MnP-type NiSi (space group Pnma) by LDA -> N(E) within ~0.2 eV of EF 0.264 states/eV per atom
In3P2As (space group No. 139) by r2SCAN -> N(E) within ~0.2 eV of EF 0.491 states/eV per atom
MgPt2Al, (001) film, about 10 Å thick (on the ordered crystal's own axes), with Cd for the outermost Mg by r2SCAN (remark: doubtful) -> N(E) within ~0.2 eV of EF 0.382 states/eV per atom
Cu2Pt (space group No. 139), (100) surface plane, 6.9 Å thin film by PBEsol -> N(E) within ~0.2 eV of EF 0.486 states/eV per atom
NaCl-type yttrium bismuthide, (001) surface plane, 12.7 Å thin film by WC -> N(E) within ~0.2 eV of EF 0.145 states/eV per atom
CoVSi (space group No. 62), (100) surface plane, 11.8 Å thin film by RPBE -> N(E) within ~0.2 eV of EF 0.711 states/eV per atom
PtRu2 (space group No. 12), (110) surface plane, 5.2 Å thin film by PBEsol -> N(E) within ~0.2 eV of EF 1.366 states/eV per atom
In4Au (space group No. 68) by PBE -> N(E) within ~0.2 eV of EF 0.398 states/eV per atom
SiTiN2 (space group R-3m) by MS2 -> N(E) within ~0.2 eV of EF 0.149 states/eV per atom
TiNbO4, (100) film, about 10 Å thick ({110} on the underlying tetragonal axes), with Se for the outermost O by revPBE+U -> N(E) within ~0.2 eV of EF 0.353 states/eV per atom, spin polarisation in the vicinity of the Fermi level 18.56 %, largest single-site spin moment (m_max) 0.939 μ_B
lead, thin (0001)-oriented layer, ca. 12 Å thick, outermost lead exchanged for lithium by PBE (remark: doubtful) -> N(E) within ~0.2 eV of EF 0.637 states/eV per atom
IrNiSi2, (010) film, about 12 Å thick (on the ordered crystal's own axes), with Co for the outermost Ir by r²SCAN+rVV10 -> N(E) within ~0.2 eV of EF 0.375 states/eV per atom
HfZrSe2Te2 (space group P2/m), sheet, 1 layer by LDA+SOC -> N(E) within ~0.2 eV of EF 0.157 states/eV per atom
TiSi (space group Cmmm), (010) surface, 12.3 Å film by PBEsol -> N(E) within ~0.2 eV of EF 0.701 states/eV per atom
TaWO4 (space group Cmmm) by r2SCAN -> N(E) within ~0.2 eV of EF 0.428 states/eV per atom
Rh2Ru5 (space group No. 12), (100) surface plane, 13.2 Å thin film by rev-vdW-DF2 -> N(E) within ~0.2 eV of EF 1.221 states/eV per atom
PdTe2, (10-10) film, about 11 Å thick by r2SCAN (remark: doubtful) -> N(E) within ~0.2 eV of EF 0.267 states/eV per atom
rock-salt ScS (space group Fm-3m), (110) surface, 7.3 Å film by optB86b-vdW -> N(E) within ~0.2 eV of EF 0.627 states/eV per atom
Ga2Au, thin (111)-oriented layer, ca. 7 Å thick, outermost gallium exchanged for aluminum by PBE -> N(E) within ~0.2 eV of EF 0.407 states/eV per atom
Al4ZnNi (space group No. 97), (100) surface plane, 15.1 Å thin film by r²SCAN+rVV10 -> N(E) within ~0.2 eV of EF 0.341 states/eV per atom
MnPSe3 (space group R-3), sheet, 1 layer by LDA (remark: not the ground state) -> N(E) within ~0.2 eV of EF 0.398 states/eV per atom, spin polarisation in the vicinity of the Fermi level 41.61 %, largest single-site spin moment (m_max) 4.245 μ_B
TaW, (100) film, about 11 Å thick, with Mo for the outermost Ta by PBEsol -> N(E) within ~0.2 eV of EF 1.224 states/eV per atom
MoSi2-type Ti2Zn (space group I4/mmm), (110) surface, 4.3 Å film by RPBE -> N(E) within ~0.2 eV of EF 1.881 states/eV per atom
face-centered cubic copper, (001) surface plane, 16.3 Å thin film by rVV10 -> N(E) within ~0.2 eV of EF 0.310 states/eV per atom
TaMo3N4, (10-10) film, about 7 Å thick, with P for the outermost N by LDA -> N(E) within ~0.2 eV of EF 0.666 states/eV per atom
BaNa9 (space group P-6m2), (11-20) surface, 7.8 Å film by WC -> N(E) within ~0.2 eV of EF 0.549 states/eV per atom
MnP-type chromium phosphide (space group No. 62), (100) surface plane, 10.6 Å thin film by PBE (remark: doubtful) -> N(E) within ~0.2 eV of EF 0.972 states/eV per atom
alpha-zirconium monosilicide, (010) surface plane, 3.8 Å thin film by PBE -> N(E) within ~0.2 eV of EF 0.598 states/eV per atom
Sn2TiSe6 (space group No. 12), atomically thin sheet, 2L by PBE+D3(BJ) -> N(E) within ~0.2 eV of EF 0.239 states/eV per atom
MoWC (space group No. 156), (11-20) surface plane, 7.6 Å thin film by vdW-DF -> N(E) within ~0.2 eV of EF 0.714 states/eV per atom
IrNi2Au (space group Pmmm), (110) surface, 4.3 Å film by PBE -> N(E) within ~0.2 eV of EF 1.474 states/eV per atom, spin polarisation in the vicinity of the Fermi level -23.36 %, largest single-site spin moment (m_max) 0.718 μ_B
W2TaN3 (space group No. 187) by rev-vdW-DF2 -> N(E) within ~0.2 eV of EF 0.431 states/eV per atom